DFT results

r²SCAN+rVV10 run on wurtzite InP (space group P63mc), interstitial Cu finished: lattice volume expansion due to a single copper interstitial = 13.7 Å^3, net cell magnetic moment change ΔM for one added Cu atom = 0.00 μ_B
r²SCAN+rVV10 run on CuCd2InS4 (space group I-42m), (111) surface (remark: may be polar) finished: surface energy per unit area = 0.79 J/m2